Crystal	Case	Functional	Remark	Result
amorphous HfO₂ surface bearing 6.7 OH groups per nm²	reaction C3H9OSi* + H* → C3H10OSi at a full inhibitor layer of (diethylamino)trimethylsilane (bound by SiMe3(NEt2) + H* → SiC3H9* + C4H11N; 2.5 per nm²), surface cell area 1.19 nm²	transition-state theory on HSE06-D3(BJ)//r2SCAN+rVV10	r2SCAN+rVV10 missed its lab check on layers' densities and losses; one patch of a glass that a learned potential made	forward Arrhenius activation energy at 250 °C 1.18 eV; log10 of the forward rate coefficient in s⁻¹ at 250 °C 2.3; log10 kr (reverse reaction, kr in s⁻¹) at 250 °C 12.0; Arrhenius activation energy for desorption of the gaseous product at 250 °C 0.86 eV; log10 k in s⁻¹ for the product desorption step at 250 °C 9.7
amorphous Al2O3 with 7.2 OH per nm²	reaction C6H5S* + H* → PhSH at a full inhibitor layer of benzenethiol (bound by PhSH + OH* → C6H5S* + H2O; 2.7 per nm²), 1.11 nm² cell	transition-state theory on optB88-vdW//r2SCAN+rVV10	r2SCAN+rVV10 missed its lab check on layers' densities and losses; one patch of a glass that a learned potential made; the reference surface relaxed to a lower form; the slab has a lower form	forward Arrhenius activation energy at 250 °C 0.13 eV; log10 of the forward rate coefficient in s⁻¹ at 250 °C 11.9; log10 kr (reverse reaction, kr in s⁻¹) at 250 °C 8.0
bare Mo(110)	reaction C4H10N* → C4H9N + H* at a full inhibitor layer of butylamine (bound by BuNH2 → C4H10N* + ½ H2; 5.9 per nm²), 1.54 nm² cell	transition-state theory on rev-vdW-DF2//r2SCAN+rVV10	r2SCAN+rVV10 missed its lab check on layers' densities and losses; a lower path may exist	forward Arrhenius activation energy at 250 °C 0.76 eV; log10 of the forward rate coefficient in s⁻¹ at 250 °C 6.0; log10 kr (reverse reaction, kr in s⁻¹) at 250 °C 2.8
bare Cu(111)	reaction 2 C6H5S* → (C6H5S)2 at a full inhibitor layer of benzenethiol (bound by PhSH → C6H5S* + ½ H2; 5.4 per nm²), 1.48 nm² cell	transition-state theory on rev-vdW-DF2//r2SCAN+rVV10	r2SCAN+rVV10 missed its lab check on layers' densities and losses; from a constrained structure, not a true saddle; with estimated vibrations	forward Arrhenius activation energy at 250 °C 1.64 eV; log10 of the forward rate coefficient in s⁻¹ at 250 °C -2.4
amorphous SiO₂ surface bearing 4.1 OH groups per nm²	reaction C5H15N2Si* + H* → CH4 + C4H12N2Si* at a full inhibitor layer of tris(dimethylamino)(methyl)silane (bound by SiMe(NMe2)3 + H* → SiC5H15N2* + C2H7N; 1.4 per nm²), surface cell area 1.45 nm²	transition-state theory on r2SCAN+rVV10	this method missed its lab check on layers' densities and losses; one patch of a glass that a learned potential made; the saddle may be that of another motion; the slab has a lower form	forward Arrhenius activation energy at 250 °C 2.76 eV; logarithmic forward prefactor log10(νf/s⁻¹) at 250 °C 14.1; log10 of the forward rate coefficient in s⁻¹ at 250 °C -12.5; log10 kr (reverse reaction, kr in s⁻¹) at 250 °C -17.9
amorphous TiO₂ surface bearing 4.1 OH groups per nm²	reaction BuPO3H2* → BuPO3H2 at a full inhibitor layer of butylphosphonic acid (bound by BuPO3H2 + OH* → PC4H10O3* + H2O; 3.4 per nm²), surface cell area 1.46 nm²	transition-state theory on HSE06-D3(BJ)//r2SCAN+rVV10	r2SCAN+rVV10 missed its lab check on layers' densities and losses; from a constrained structure, not a true saddle; one patch of a glass that a learned potential made; with estimated vibrations	forward Arrhenius activation energy at 250 °C 0.07 eV; log10 of the forward rate coefficient in s⁻¹ at 250 °C 12.8
bare Ru(0001) surface	reaction C2H3O2* → CH3* + CO2 at a full inhibitor layer of acetic acid (bound by AcOH → C2H3O2* + ½ H2; 7.6 per nm²), surface cell area 1.57 nm²	transition-state theory on r2SCAN+rVV10	this method missed its lab check on layers' densities and losses; other bonds change too; with estimated vibrations	forward Arrhenius activation energy at 250 °C 2.98 eV; logarithmic forward prefactor log10(νf/s⁻¹) at 250 °C 13.0; log10 of the forward rate coefficient in s⁻¹ at 250 °C -15.7; log10 kr (reverse reaction, kr in s⁻¹) at 250 °C 11.8
bare W(110)	reaction C2H5O* → C2H5* + O* at a full inhibitor layer of ethanol (bound by EtOH → C2H5O* + ½ H2; 6.7 per nm²), 1.48 nm² cell	transition-state theory on rev-vdW-DF2//r2SCAN+rVV10	r2SCAN+rVV10 missed its lab check on layers' densities and losses; a lower path may exist	forward Arrhenius activation energy at 250 °C 0.75 eV; log10 of the forward rate coefficient in s⁻¹ at 250 °C 6.1
a-Si₃N₄ surface bearing 4.3 NH₂ groups and 4.3 NH groups per nm²	reaction CH3O3S* + H* → MeSO3H at a full inhibitor layer of methanesulfonic acid (bound by MeSO3H + NH2* → CH3SO3* + NH3; 3.4 per nm²), surface cell area 1.16 nm²	transition-state theory on rev-vdW-DF2//r2SCAN+rVV10	r2SCAN+rVV10 missed its lab check on layers' densities and losses; a lower path may exist; its edge-sharing tetrahedra may be unusually reactive; one patch of a glass that a learned potential made; the slab has a lower form	forward Arrhenius activation energy at 250 °C 3.00 eV; log10 of the forward rate coefficient in s⁻¹ at 250 °C -15.3; log10 kr (reverse reaction, kr in s⁻¹) at 250 °C 12.0
OH-covered Cu₂O(100) (5.6 bridging OH per nm²), a model for native Cu oxide	reaction C6H6N* + H* → aniline at a full inhibitor layer of aniline (bound by aniline + OH* → C6H6N* + H2O; 4.2 per nm²), surface cell area 1.43 nm²	transition-state theory on HSE06-D3(BJ)//r2SCAN+rVV10	r2SCAN+rVV10 missed its lab check on layers' densities and losses; a higher saddle may lie on the way	forward Arrhenius activation energy at 250 °C 1.96 eV; log10 of the forward rate coefficient in s⁻¹ at 250 °C -5.8
bare Co(0001)	reaction C2H3O2* → C2H3O* + O* at a full inhibitor layer of acetic acid (bound by AcOH → C2H3O2* + ½ H2; 6.8 per nm²), 1.47 nm² cell	transition-state theory on optB88-vdW//r2SCAN+rVV10	r2SCAN+rVV10 missed its lab check on layers' densities and losses; other bonds change too	forward Arrhenius activation energy at 250 °C 1.06 eV; log10 of the forward rate coefficient in s⁻¹ at 250 °C 3.0; log10 of forward reaction events per site per second at 250 °C, disregarding the reverse reaction 3.0
hydroxylated m-ZrO₂(1̄11) with 4.5 × 10¹⁴ bridging OH/cm²	reaction C6H11O* + H* → C6H12O at a full inhibitor layer of 3-hexyne (bound by hexyne + H* → C6H11*; 3.0 per nm²), surface cell area 1.33 nm²	transition-state theory on ωB97M-V//r2SCAN+rVV10	r2SCAN+rVV10 missed its lab check on layers' densities and losses	forward Arrhenius activation energy at 250 °C 1.28 eV; log10 of the forward rate coefficient in s⁻¹ at 250 °C 1.1; log10 kr (reverse reaction, kr in s⁻¹) at 250 °C 11.8; Arrhenius activation energy for desorption of the gaseous product at 250 °C 1.30 eV; log10 k in s⁻¹ for the product desorption step at 250 °C 6.0
amorphous InGaZnO₄ surface bearing 6.9 OH groups per nm²	reaction C4H9S* + H* → BuSH at a full inhibitor layer of butanethiol (bound by BuSH + OH* → C4H9S* + H2O; 5.2 per nm²), surface cell area 1.16 nm²	transition-state theory on rev-vdW-DF2//r2SCAN+rVV10	r2SCAN+rVV10 missed its lab check on layers' densities and losses; one patch of a glass that a learned potential made; the slab has a lower form	forward Arrhenius activation energy at 250 °C 1.01 eV; log10 of the forward rate coefficient in s⁻¹ at 250 °C 3.2; log10 kr (reverse reaction, kr in s⁻¹) at 250 °C 12.2; Arrhenius activation energy for desorption of the gaseous product at 250 °C 0.70 eV; log10 k in s⁻¹ for the product desorption step at 250 °C 11.1
a-MoO₃ surface (4.1 OH nm⁻²) representing the native oxide of molybdenum	reaction C6H6N* + H* → aniline at a full inhibitor layer of aniline (bound by aniline + OH* → C6H6N* + H2O; 2.7 per nm²), surface cell area 1.46 nm²	transition-state theory on rev-vdW-DF2//r2SCAN+rVV10	r2SCAN+rVV10 missed its lab check on layers' densities and losses; from a constrained structure, not a true saddle; one patch of a glass that a learned potential made; with estimated vibrations	forward Arrhenius activation energy at 250 °C 0.59 eV; log10 of the forward rate coefficient in s⁻¹ at 250 °C 7.8
amorphous Ta₂O₅ surface bearing 4.7 OH groups per nm²	reaction C5H13O3Si* + H* → C5H14O3Si at a full inhibitor layer of trimethoxy(propyl)silane (bound by Si(nPr)(OMe)3 + H* → SiC5H13O2* + CH4O; 1.6 per nm²), surface cell area 1.27 nm²	transition-state theory on r2SCAN+rVV10	this method missed its lab check on layers' densities and losses; a higher saddle may lie on the way; one patch of a glass that a learned potential made; other bonds change too; the slab has a lower form	forward Arrhenius activation energy at 250 °C 1.36 eV; logarithmic forward prefactor log10(νf/s⁻¹) at 250 °C 12.2; log10 of the forward rate coefficient in s⁻¹ at 250 °C -0.9; log10 kr (reverse reaction, kr in s⁻¹) at 250 °C 4.4
pristine TiN(100)	reaction CHO2* → H* + CO2 at a full inhibitor layer of HCOOH (bound by HCOOH → CHO2* + ½ H2; 5.6 per nm²), surface cell area 1.78 nm²	transition-state theory on optB88-vdW//r2SCAN+rVV10	r2SCAN+rVV10 missed its lab check on layers' densities and losses; a higher saddle may lie on the way	forward Arrhenius activation energy at 250 °C 1.97 eV; log10 of the forward rate coefficient in s⁻¹ at 250 °C -4.6; log10 kr (reverse reaction, kr in s⁻¹) at 250 °C 12.3